| Compound | Symmetry | System | Theory | Remark | Result |
|---|---|---|---|---|---|
| clean amorphous Al2O3 surface | - | reaction AlCl3(NH3)* + 3 H* (on O) → Al vacancy holding 3 H + AlCl3(NH3)(g) at a top Al atom (originally bonded to 3 O), surface area of 1.11 nm² per cell | RPBE//r2SCAN+rVV10 | not checked against measurements; a state may be metastable; one patch of a glass that a learned potential made | energy cost of releasing the etch product from the surface into the gas phase 1.24 eV |
| Al(CH3)Br2(ads) → Al(CH3)Br(ads) + Br(ads) on Al-terminated Al3Ta(110) | - | - | r2SCAN+rVV10//rev-vdW-DF2 | the same calculation in rev-vdW-DF2 missed its lab check | ETS − EIS, with the adsorbed reactant as initial state 0.50 eV; ETS relative to the gas-phase reactant -1.72 eV |
| reaction NH3* + Cl* → NH2* + HCl* on Si-terminated C54-TiSi2(111) | - | - | r2SCAN+rVV10//rev-vdW-DF2 | the same calculation in rev-vdW-DF2 missed its lab check | activation energy Ea (reference: reactants adsorbed separately) 1.10 eV |
| CH3NH2(ads) → CH3NH(ads) + H(ads) on Si-terminated TaSi2(10-12) | - | - | harmonic transition-state theory on r2SCAN+rVV10//rev-vdW-DF2 | the same calculation in rev-vdW-DF2 missed its lab check on barriers | 200 °C forward rate constant, log10(k/s⁻¹) 4.9; 300 °C forward rate constant, log10(k/s⁻¹) 6.3; 400 °C forward rate constant, log10(k/s⁻¹) 7.4; log10 of the site-normalized backward rate constant in s⁻¹ at unit coverages, 300 °C -2.0; log10 of the probability of reaction per surface impingement from the gas at 300 °C -1.4 |
| the gas-phase dissociation Si(vinyl)Cl3⁺ → SiCl3 + C2H3⁺ | - | - | ωB97M-V//ωB97X-D3(BJ) | not checked against measurements | ΔE_diss(0 K) 2.70 eV |
| H interstitial in amorphous In-Ga-O (In:Ga = 2:1) | - | mean over samples, Fermi level at the conduction band minimum, against ½H2 | r2SCAN meta-GGA | a learned potential made the glass; not checked against measurements | minimum formation energy among the sites for charge +1 -1.42 eV; defect formation energy at the lowest-energy site (q = -1, only the hydride counted for q = -1) 1.15 eV |
| gaseous BCl(Me-amd) | - | name: chloro(N,N'-dimethylacetamidinato)boron | ωB97M-V//ωB97X-D3(BJ) | not checked against measurements | electron affinity (adiabatic) 0.51 eV |
| oxygen vacancy in amorphous InGaZnO4 | - | N = 168 atoms, sample 4, EF − E_CBM = 0, with respect to ½O2 | HISS | a learned potential made the glass; not checked against measurements | minimum formation energy among the sites for charge +2 3.10 eV; minimum formation energy among the sites for charge 0 3.11 eV |
| polar orthorhombic (Pca21) Hf0.5Zr0.5O2 with Sc on 3.12% of the cation sites and Ta on 3.12% of the cation sites | - | fully relaxed, single Hf15Zr15ScTaO64 SQS | DFT-LDA | - | average clamped static dielectric constant 22.9; static dielectric tensor component ε11 at fixed strain, with 1 along the long axis a 20.3; clamped static relative permittivity along b 25.3; clamped static relative permittivity along the polar axis c 23.2 |
| the reaction CH2C(CH)NCH* → CHC(CH)NCH* + H* on Si-terminated CoSi2(111) | - | - | harmonic transition-state theory on r2SCAN+rVV10//rev-vdW-DF2 | the same calculation in rev-vdW-DF2 missed its lab check on barriers | 200 °C forward rate constant, log10(k/s⁻¹) 5.1; 300 °C forward rate constant, log10(k/s⁻¹) 6.6; 400 °C forward rate constant, log10(k/s⁻¹) 7.6; log10 of the site-normalized backward rate constant in s⁻¹ at unit coverages, 300 °C 8.4 |
| I-adsorbed Cu(110) (θ = 1.4 I/nm², initially adsorbate-free surface) | - | removal of one surface atom as CuI(g), surface area of 0.72 nm² per cell | RPBE//r2SCAN+rVV10 | not checked against measurements; an upper bound | ΔE_removal at the most favorable site found, with any ligands drawn from the surface 2.81 eV |
| CaNi2Si2 | I4/mmm | J ∥ [010] on (101), single crystal, Fuchs-Sondheimer-type diffuse surfaces with p = 0 | r2SCAN + a Boltzmann size-effect model | not checked against measurements; its bulk resistivity comes from a calculation that missed its lab check | electrical resistivity at T = 295 K for a square cross-section interconnect line with 5 nm width 30.2 uOhm cm; electrical resistivity at T = 295 K for a square cross-section interconnect line with 10 nm width 21.9 uOhm cm; electrical resistivity at T = 295 K for a square cross-section interconnect line with 20 nm width 17.7 uOhm cm |
| gaseous SeS2 | - | name: selenium disulfide | PBE0-D3(BJ)//ωB97X-D3(BJ) | not checked against measurements | adiabatic ionization energy (rearranged cation) 8.59 eV; vertical first electron affinity 2.53 eV; negative-ion vertical detachment energy 2.70 eV |
| amorphous In-Ga-Zn-O (In:Ga:Zn = 2:1:1) | - | O atom (bonded to 2 In and 1 Ga; 2.63 Å from the defect) at an O vacancy holding one H (charge +1; as H on metal; the missing O was bonded to 3 In and 1 Zn; nearest metals In at 1.9 Å, In at 2.2 Å, In at 2.3 Å, Ga at 3.5 Å and Zn at 3.5 Å) | HSE06 on r2SCAN geometries | such values missed their lab check; a learned potential made the glass; includes a lasting rearrangement of the glass | electric quadrupole coupling constant C_Q of the O-17 nucleus 5.35 MHz |
| clean Mo(110) | - | reaction MoCl5 → MoCl5* (between the inhibitors) at a full inhibitor layer of butanethiol (bound by BuSH → C4H9S* + ½ H2; 5.9 per nm²), less one molecule per cell,, A = 1.54 nm² per cell | optB88-vdW//r2SCAN+rVV10 | not checked against measurements; the adsorbed precursor is ionized, so this holds only at about one per cell; the inhibitors move aside, over an unknown barrier; the top may be a constrained point on the way into the layer | barrier height measured from the adsorbed state 0.57 eV |
| adsorbed bismuth cluster of 2 atoms on single-layer MoS2 | - | minimum-energy configuration found, non-reacted with the surface | GGA-PBEsol | the same calculation in r2SCAN+rVV10 missed its lab check | binding energy per atom relative to isolated adatoms (positive = bound) 1.32 eV; adatom detachment energy (one atom, final state an isolated adatom) 2.64 eV; average binding energy per atom of the supported cluster, free-atom reference (positive = bound) 1.65 eV |
| wurtzite AlN with Sc on 8.33% of the cation sites | - | (0001) film at -2% biaxial strain, one quasi-random Al44Sc4N48 cell, uniform polarization reversal through the layered hexagonal structure | GGA-PBEsol | not checked against measurements | activation barrier for ferroelectric switching 504.6 meV per formula unit; energy difference between the reversed and initial states at fixed dopant positions 0.0 meV per formula unit |
| Si(001)-(2×1), bare except at the reaction site | - | reaction CH3* + H* → CH4(g) (recombinative desorption) at facing atoms of two dimer rows (Si-CH3 and Si-H), A = 2.36 nm² per surface cell | r2SCAN+rVV10 | not checked against measurements; a bare dimer is flat rather than buckled in some state; a state with two lone dangling bonds may have a lower, spin-polarized form | energy of reaction to the separated products 1.70 eV; reaction energy, final state = products on the surface before desorption 1.65 eV; energy of desorption of the gaseous product 0.05 eV |
| Pca2₁ ZrO2 with 6.25% Sc on cation sites, compensated by vacancies on 1.56% of O sites | - | (111)-oriented film, ε = -1% (biaxial), one Zr30Sc2O63 special quasirandom structure, monodomain, x1 along the long cell axis, x3 along P referenced to fluorite | r2SCAN+rVV10 | not checked against measurements | elastic stiffness C11 388 GPa; elastic stiffness C22 385 GPa; elastic stiffness C33 382 GPa; elastic stiffness C23 132 GPa; elastic stiffness C13 123 GPa; elastic stiffness C12 162 GPa |
| P2(a) → 2 P(a) over Ir(211) | - | - | rev-vdW-DF2 | not checked against measurements; a pose with a barely broken bond is lower | ΔrE for separately adsorbed species -1.47 eV |
| m-hafnium oxide | - | point defect B_i, charge +2, spin 1/2, about C1 symmetry, nucleus: Hf with 7 O at 2.01 to 2.32 Å, 4.5 Å from the atom with the most spin | HSE06 hybrid DFT | this charge is never the stable one; the isotropic part lacks core polarization | isotropic hyperfine coupling constant of ¹⁷⁷Hf 24.9 MHz; axial part (A∥ − A_iso)/2 of the ¹⁷⁷Hf hyperfine tensor 1.07 MHz |
| Al(CH3)I2 on Al/Sc-terminated Al3Sc(111) | - | - | optB88-vdW//rev-vdW-DF2 | the same calculation in rev-vdW-DF2 missed its lab check on binding energies | harmonic free energy of adsorption at 10 Pa and 200 °C -0.88 eV; harmonic free energy of adsorption at 10 Pa and 300 °C -0.61 eV; harmonic free energy of adsorption at 10 Pa and 400 °C -0.35 eV |
| CH4/GaN(10-10) adsorption system with a bare substrate | - | adsorbed as the whole molecule, 1.01 per square nanometre | rev-vdW-DF2//r2SCAN+rVV10 | not checked against measurements | adsorption energy, defined as E(adsorbate/surface) − E(surface) − E(free adsorbate) -0.20 eV |
| gaseous CF3C≡CH⁺ | - | doublet, cation of: 3,3,3-trifluoropropyne | ωB97X-D3(BJ) | - | total Hirshfeld charge of the CH moiety 0.50 e; minimum q_Hirshfeld over C atoms not bonded to H 0.21 e; highest Hirshfeld atomic charge of any C without C–H bonds 0.29 e; net charge on each F atom from Hirshfeld population analysis 0.00 e; unpaired spin population on the CH group from Hirshfeld analysis 0.50; lowest Hirshfeld spin population on one C atom that bears no H 0.01 |